Calculated properties

Calculations on a N atom occupying an O lattice site (N_O) in zircon-type ZrSiO4 with HSE06 yield a transition level ε(2+/+) measured from the VBM of 1.16 eV, a transition level ε(2+/+) measured down from the CBM of 5.29 eV, a transition level ε(+/0) measured from the VBM of 1.46 eV, a transition level ε(+/0) measured down from the CBM of 4.99 eV, a transition level ε(0/−) measured from the VBM of 2.47 eV and a transition level ε(0/−) measured down from the CBM of 3.98 eV.
Calculations on an interstitial H atom (H_i) in ReI3 (P21/m, no. 11) with r2SCAN+rVV10 with HSE06 band edges yield a transition level ε(0/−) measured from the VBM of 0.94 eV and a transition level ε(0/−) measured down from the CBM of 0.39 eV.
With HSE06, we obtain for interstitial Mg in β-Ga2O3 (C2/m) (remark: further charges may be stable) a transition level ε(2+/+) measured from the VBM of 4.09 eV, a transition level ε(2+/+) measured down from the CBM of 0.12 eV, a transition level ε(+/0) measured from the VBM of 4.18 eV and a transition level ε(+/0) measured down from the CBM of 0.03 eV.
Calculations on a Nb atom occupying a Hf lattice site paired with an interstitial N atom (Nb_Hf–N_i) in monoclinic HfO2 with HSE06 (remark: Nb_Hf–N_i can rearrange into a lower defect) yield a transition level ε(4+/3+) measured from the VBM of 1.30 eV, a transition level ε(4+/3+) measured down from the CBM of 4.38 eV, a transition level ε(3+/2+) measured from the VBM of 1.58 eV, a transition level ε(3+/2+) measured down from the CBM of 4.10 eV, a transition level ε(2+/0) measured from the VBM of 2.21 eV and a transition level ε(2+/0) measured down from the CBM of 3.47 eV.
Calculations on a Pr atom occupying a W lattice site (Pr_W) in WS2 (P-6m2, no. 187) (position 1a, x/a = 0, y/b = 0, z/c = 0) with r2SCAN+rVV10 with HSE06 band edges (remark: further charges may be stable; 4f levels left out) yield a transition level ε(0/−) measured from the VBM of 0.28 eV and a transition level ε(0/−) measured down from the CBM of 1.40 eV.
With r2SCAN+rVV10 with HSE06 band edges, we obtain for Cd on In's site in CdIn4As4Se (R3m) (site 3a at 0 0 0.6) a transition level ε(0/−) measured from the VBM of 0.04 eV and a transition level ε(0/−) measured down from the CBM of 0.39 eV.
With DD-RSH-CAM, we obtain for a Zr atom occupying an In lattice site (Zr_In) in In2S3 (R-3c, no. 167) (remark: further charges may be stable) a transition level ε(+/0) measured from the VBM of 1.57 eV and a transition level ε(+/0) measured down from the CBM of 0.00 eV.
With HSE06, we obtain for a N atom occupying a Te lattice site (N_Te) in Ag2ZnSiTe4 (I-4, no. 82) a transition level ε(0/−) measured from the VBM of 0.04 eV and a transition level ε(0/−) measured down from the CBM of 1.51 eV.
Calculations on the Si self-interstitial (Si_i) in Ca2SiS4 (Pnma, no. 62) with HSE06 yield a transition level ε(4+/2+) measured from the VBM of 0.82 eV, a transition level ε(4+/2+) measured down from the CBM of 3.43 eV, a transition level ε(2+/+) measured from the VBM of 2.03 eV, a transition level ε(2+/+) measured down from the CBM of 2.22 eV, a transition level ε(+/0) measured from the VBM of 2.04 eV and a transition level ε(+/0) measured down from the CBM of 2.21 eV.
With r2SCAN with HSE06 band edges, we obtain for Ge on Er's site in tetragonal Er2Ge2O7 (remark: further charges may be stable; 4f levels left out) a transition level ε(+/−) measured from the VBM of 3.43 eV and a transition level ε(+/−) measured down from the CBM of 2.34 eV.
Calculations on a Gd atom occupying a Ca lattice site (Gd_Ca) in CaAl4O7 (C2/c, no. 15) with HSE06 (remark: 4f levels left out) yield a transition level ε(+/0) measured from the VBM of 5.73 eV and a transition level ε(+/0) measured down from the CBM of 0.09 eV.
Calculations on the Mo vacancy (V_Mo) in Mg3MoN4 (Pmn21, no. 31) with r2SCAN with HSE06 band edges (remark: further charges may be stable) yield a transition level ε(3+/2+) measured from the VBM of 0.08 eV, a transition level ε(3+/2+) measured down from the CBM of 4.18 eV, a transition level ε(2+/+) measured from the VBM of 2.01 eV, a transition level ε(2+/+) measured down from the CBM of 2.25 eV, a transition level ε(+/0) measured from the VBM of 2.70 eV and a transition level ε(+/0) measured down from the CBM of 1.56 eV.
Calculations on K on Ba's site in Ba4Hf3O10 (I4/mmm) (site 4e at 0 0 0.3) with HSE06 yield a transition level ε(+/−) measured from the VBM of 0.54 eV and a transition level ε(+/−) measured down from the CBM of 4.64 eV.
Calculations on Hg on the Mg site (Hg_Mg) in Mg2HgS3 (Fdd2, no. 43) (Wyckoff site 16b, x = 0.0, y = 0.17, z = 0.5) with HSE06 yield a transition level ε(2+/0) measured from the VBM of 0.23 eV and a transition level ε(2+/0) measured down from the CBM of 2.52 eV.
With HSE06, we obtain for the H self-interstitial (H_i) in NaYRuH6 (F-43m, no. 216) a transition level ε(+/−) measured from the VBM of 3.31 eV and a transition level ε(+/−) measured down from the CBM of 0.63 eV.
With HSE06, we obtain for a Ni atom occupying a Zr lattice site (Ni_Zr) in MgZrN2 (R-3m, no. 166) (remark: further charges may be stable) a transition level ε(0/−) measured from the VBM of 0.44 eV, a transition level ε(0/−) measured down from the CBM of 1.60 eV, a transition level ε(−/2−) measured from the VBM of 0.51 eV and a transition level ε(−/2−) measured down from the CBM of 1.53 eV.